First-principles data

PET-OMAD-S (machine-learned potential) predicts that Ge6SiSn5 (space group P3m1, No. 156) (-2% biaxial strain in the (0001) plane) has an E_strain of 7.691 meV atom⁻¹ and a mean in-plane stress σ_∥ (positive = tensile) of -2.308 GPa.

PBEsol gives Au2Ti (space group I4/mmm, No. 139) (-1.5% biaxial strain in the (110) plane) (remark: doubtful) an E_strain of 10.24 meV atom⁻¹.

r2SCAN gives Bi2O6SnSr (space group R3, No. 146) (-2.4% biaxial strain in the (10-10) plane, other dimensions held) an E_strain of 11.51 meV atom⁻¹ and a mean in-plane stress σ_∥ (positive = tensile) of -4.908 GPa.

HSE06 gives U3Si (space group I4/mcm) (+2.4% biaxial strain in the (100) plane, other dimensions held) an E_strain of 25.01 meV atom⁻¹ and a mean in-plane stress σ_∥ (positive = tensile) of 8.386 GPa.

r2SCAN gives willemite-II N4Si3 (+1% biaxial strain in the (001) plane) an E_strain of 2.223 meV atom⁻¹ and a mean in-plane stress σ_∥ (positive = tensile) of 4.027 GPa.

PET-OMat-S (machine-learned potential) gives AlCu2FeO4 (space group P-3m1, No. 164) (+2% biaxial strain in the (10-10) plane) an E_strain of 9.842 meV atom⁻¹ and a mean in-plane stress σ_∥ (positive = tensile) of 7.327 GPa.

SevenNet-0 (machine-learned potential) gives AgIn3NiRh (space group Amm2, No. 38) (+2% biaxial strain in the (001) plane) an E_strain of 4.466 meV atom⁻¹ and a mean in-plane stress σ_∥ (positive = tensile) of 1.924 GPa.

r2SCAN+D3(BJ) gives SnS2 (space group R-3m) (+2.4% uniaxial strain along [1-100], other dimensions held) an E_strain of 5.246 meV atom⁻¹ and a σ (uniaxial, tension positive) of 3.037 GPa.

HSE06 gives Ir3Fe3Cu2 (space group Cmmm) (-1.2% biaxial strain in the (001) plane) (remark: doubtful) an E_strain of 4.152 meV atom⁻¹ and a mean in-plane stress σ_∥ (positive = tensile) of -4.286 GPa.

PBEsol predicts that Hg3Se4Te2Zn3 (space group P3m1, No. 156) (-3% uniaxial strain along [0001]) has an E_strain of 5.643 meV atom⁻¹ and a σ (uniaxial, tension positive) of -2.107 GPa.

SevenNet-l3i5 (machine-learned potential) predicts that Co2Ta (space group Fd-3m, No. 227) (-1.5% uniaxial strain along [111]) has an E_strain of 2.409 meV atom⁻¹ and a σ (uniaxial, tension positive) of -4.104 GPa.

SevenNet-l3i5 (machine-learned potential) gives Mn2Ti7 (space group C2/m, No. 12) (-0.8% biaxial strain in the (001) plane) an E_strain of 0.915 meV atom⁻¹ and a mean in-plane stress σ_∥ (positive = tensile) of -1.172 GPa.

SevenNet-0 (machine-learned potential) predicts that Cs3F6Rh (space group C2/m, No. 12) (-2% uniaxial strain along [010]) has an E_strain of 0.537 meV atom⁻¹ and a σ (uniaxial, tension positive) of -0.395 GPa.

PET-OMat-S+D3(BJ) (machine-learned potential) gives AlAs2GaIn2Sb2 (space group Cm, No. 8) (-1.6% uniaxial strain along [001]) an E_strain of 1.640 meV atom⁻¹ and a σ (uniaxial, tension positive) of -1.123 GPa.

EAM (force field) gives AuPd (space group R-3m, No. 166) (-1.5% biaxial strain in the (11-20) plane) an E_strain of 4.521 meV atom⁻¹ and a mean in-plane stress σ_∥ (positive = tensile) of -3.000 GPa.

r2SCAN predicts that InIr2Y (space group P6_3/mmc, No. 194) (+4.5% uniaxial strain along [1-100]) has an E_strain of 13.10 meV atom⁻¹ and a σ (uniaxial, tension positive) of 4.458 GPa.

MACE-MPA-0 (machine-learned potential) predicts that BaNiP2V (space group I-4m2, No. 119) (-1% biaxial strain in the (001) plane) has an E_strain of 1.490 meV atom⁻¹ and a mean in-plane stress σ_∥ (positive = tensile) of -1.238 GPa.

SevenNet-0 (machine-learned potential) predicts that Zn4Hg3Se3Te4 (space group R3m) (+2% biaxial strain in the (0001) plane, other dimensions held) has an E_strain of 6.144 meV atom⁻¹ and a mean in-plane stress σ_∥ (positive = tensile) of 1.587 GPa.

MACE-MPA-0 (machine-learned potential) gives BiTi7 (space group I4/mmm, No. 139) (+3% biaxial strain in the (110) plane, other dimensions held) an E_strain of 24.95 meV atom⁻¹ and a mean in-plane stress σ_∥ (positive = tensile) of 6.812 GPa.

PET-OMat-S (machine-learned potential) predicts that AlCu4Sc5 (space group P4/mmm, No. 123) (+4.5% uniaxial strain along [100]) has an E_strain of 6.381 meV atom⁻¹ and a σ (uniaxial, tension positive) of 2.573 GPa.

MACE-MPA-0+D3(BJ) (machine-learned potential) gives BrLiO2 (space group P4_2/ncm, No. 138) (+1.2% biaxial strain in the (001) plane) an E_strain of 0.616 meV atom⁻¹ and a mean in-plane stress σ_∥ (positive = tensile) of 0.568 GPa.

LDA gives AlN4ScY2 (space group C2/m, No. 12) (+2% uniaxial strain along [010]) an E_strain of 4.128 meV atom⁻¹ and a σ (uniaxial, tension positive) of 5.538 GPa.

HSE06 predicts that Sc2PdSi2 (space group C2/m) (-1.2% uniaxial strain along [001]) has an E_strain of 1.260 meV atom⁻¹ and a σ (uniaxial, tension positive) of -2.039 GPa.

PET-OMat-S (machine-learned potential) predicts that Co2HfSi2 (space group I4/mmm, No. 139) (+3% uniaxial strain along [110], other dimensions held) has an E_strain of 11.72 meV atom⁻¹ and a σ (uniaxial, tension positive) of 8.918 GPa.